Computed values

At the LDA level, LiAg in P4/mmm shows a direction-averaged Drude plasma frequency of 7.986 eV, a bare in-plane plasma frequency ω_p,ab of 8.003 eV, a Drude ħω_p (c-axis component) of 7.953 eV, a directionally averaged resistivity–mean free path product of 8.876 10⁻¹⁶ Ω m², a ρλ figure of merit for basal-plane transport of 8.865 10⁻¹⁶ Ω m² and a c-axis resistivity scaling figure of merit (ρ_0λ) of 8.899 10⁻¹⁶ Ω m².
According to PBEsol, L10 CuPd in P4/mmm has a direction-averaged Drude plasma frequency of 5.942 eV, a bare in-plane plasma frequency ω_p,ab of 5.968 eV, a Drude ħω_p (c-axis component) of 5.890 eV, a directionally averaged resistivity–mean free path product of 8.739 10⁻¹⁶ Ω m², a ρλ figure of merit for basal-plane transport of 8.642 10⁻¹⁶ Ω m² and a c-axis resistivity scaling figure of merit (ρ_0λ) of 8.939 10⁻¹⁶ Ω m².
At the PBE level, platinum (Pt) shows a direction-averaged Drude plasma frequency of 8.481 eV and a directionally averaged resistivity–mean free path product of 3.592 10⁻¹⁶ Ω m². When it is measured, the plasma energy is 6.6 eV (300 K, infrared Drude fit).
At the PBE level, rhombohedral rhodium aluminide (RhAl) in R-3m shows a direction-averaged Drude plasma frequency of 4.836 eV, a bare in-plane plasma frequency ω_p,ab of 4.832 eV, a Drude ħω_p (c-axis component) of 4.844 eV, a directionally averaged resistivity–mean free path product of 17.12 10⁻¹⁶ Ω m², a ρλ figure of merit for basal-plane transport of 17.10 10⁻¹⁶ Ω m² and a c-axis resistivity scaling figure of merit (ρ_0λ) of 17.15 10⁻¹⁶ Ω m².